Q: What does r2SCAN meta-GGA give for CaRhF6 in R-3?
A: The volume is 14.6 Å³ per atom.